First-principles data

| crystal | space group | case | method | remark | result |
|---|---|---|---|---|---|
| TiMo8 | I4/mmm | neutral H interstitial, cell size N_atoms = 27 | PBEsol | - | density of states within about 0.4 eV of the Fermi energy 0.568 states/eV per atom |
| Ti3VSi8 | C2 | Ga-for-Si substitution (site 5 of 6), 1-in-24 replacement | HSE06 | - | density of states within about 0.4 eV of the Fermi energy 0.226 states/eV per atom |
| Sr3Zn6Ga3PbGe2 | Fmm2 | - | PBEsol | - | density of states within about 0.4 eV of the Fermi energy 0.262 states/eV per atom; SrZn2GaGe–SrZn2GaPb mixing energy (I4mm endmembers as reference) 2.621 meV/atom |
| Ti2Au | I4/mmm | neutral H interstitial, cell size N_atoms = 27 | rMS-RPBEl | - | density of states within about 0.4 eV of the Fermi energy 0.751 states/eV per atom |
| HfTi5C3N3 | P4mm | neutral C vacancy (site 3 of 3), cell size N_atoms = 48 | PBEsol | - | density of states within about 0.4 eV of the Fermi energy 0.324 states/eV per atom |
| Sc4Ru2NiGa | R-3m | Al substituting for Ga, 1 in 4 | HSE06 | - | density of states within about 0.4 eV of the Fermi energy 0.372 states/eV per atom |
| Ge2SiC | Pm | neutral Ge vacancy (site 2 of 6), cell size N_atoms = 24 | r²SCAN+D3(BJ)+SOC | - | density of states within about 0.4 eV of the Fermi energy 0.136 states/eV per atom |
| MnAu4Al2 | I4/mmm | - | LDA | - | density of states within about 0.4 eV of the Fermi energy 0.444 states/eV per atom; maximum site-projected spin moment 3.262 μ_B |
| Mg5MnPt6 | Immm | neutral Pt vacancy (next to 6 Mg, 2 Mn and 4 Pt), 24-atom cell | PBEsol | - | density of states within about 0.4 eV of the Fermi energy 0.300 states/eV per atom; spin polarisation of the electronic states near the Fermi level -7.22 %; net spin magnetisation per cell 8.635 μ_B; maximum site-projected spin moment 3.885 μ_B |
| Mg4Au3Ga | P4/mmm | Zn-for-Ga substitution, 1-in-4 replacement | BEEF-vdW | doubtful | density of states within about 0.4 eV of the Fermi energy 0.264 states/eV per atom |
| MgZr3N | Cmcm | Ta-for-Zr substitution (15-fold site), 1-in-18 replacement | HSE06 | - | density of states within about 0.4 eV of the Fermi energy 0.443 states/eV per atom |
| Nb5Ge2Sb | I4/mcm | - | vdW-DF3-opt2 | - | density of states within about 0.4 eV of the Fermi energy 0.589 states/eV per atom |
| Ca2Au3Zn4Sn | P-4m2 | neutral Ca vacancy, cell size N_atoms = 30 | r²SCAN | - | density of states within about 0.4 eV of the Fermi energy 0.373 states/eV per atom |
| Ta2Pt2Se5Te3 | P3m1 | neutral Li interstitial, cell size N_atoms = 36 | rVV10 | - | density of states within about 0.4 eV of the Fermi energy 0.453 states/eV per atom |
| UMn4P2 | P4_2/mnm | - | LDA | - | density of states within about 0.4 eV of the Fermi energy 1.465 states/eV per atom |
| SnHfNb2S8 | P2/m | neutral Nb vacancy (site 1 of 2), 24-atom cell | optB86b-vdW | doubtful: the cell, or its vacuum, may be too small for this result | density of states within about 0.4 eV of the Fermi energy 0.470 states/eV per atom |
| manganese ditelluride | P-3m1 | Al-for-Mn substitution, 1-in-9 replacement | HSE06 | - | density of states within about 0.4 eV of the Fermi energy 0.343 states/eV per atom; spin polarisation of the electronic states near the Fermi level 56.54 %; net spin magnetisation per cell 24.34 μ_B; maximum site-projected spin moment 4.066 μ_B |
| MoNiP | Pnma | vanadium-for-Mo substitution, 1-in-8 replacement | LDA | - | density of states within about 0.4 eV of the Fermi energy 0.770 states/eV per atom; net spin magnetisation per cell 0.000 μ_B; maximum site-projected spin moment 0.000 μ_B |
| La2Rh3ZnGe4 | P-4m2 | neutral Zn antisite on the Rh site (4-fold site), cell size N_atoms = 30 | HSE06 | - | density of states within about 0.4 eV of the Fermi energy 0.403 states/eV per atom |
| Y3RhPd2Ga3 | P-62m | - | PBEsol | - | density of states within about 0.4 eV of the Fermi energy 0.677 states/eV per atom |
| Nb2AlC MAX phase | P6_3/mmc | Pt-for-Al substitution, 1-in-8 replacement | BEEF-vdW | - | density of states within about 0.4 eV of the Fermi energy 0.431 states/eV per atom |
| MoP2 | Cmc21 | Ag substituting for Mo, 25% Ag | HISS | - | density of states within about 0.4 eV of the Fermi energy 0.203 states/eV per atom |
| NbW4CrN6 | P-6m2 | neutral Cr antisite on the W site (site 2 of 2), cell size N_atoms = 48 | PBEsol | not the ground state; doubtful | density of states within about 0.4 eV of the Fermi energy 0.536 states/eV per atom; spin polarisation of the electronic states near the Fermi level 10.66 %; net spin magnetisation per cell 3.953 μ_B; maximum site-projected spin moment 1.717 μ_B |
| D022 vanadium trialuminide | I4/mmm | Ga-for-vanadium substitution, 1-in-9 replacement | r²SCAN | - | density of states within about 0.4 eV of the Fermi energy 0.338 states/eV per atom |